vdW-DF gives N substituting for Ge (site 2 of 5) in Ge5Si in P21 (1 in 20) (remark: doubtful: it includes the strain energy of another functional's geometry) a substitution energy of 1.15 eV.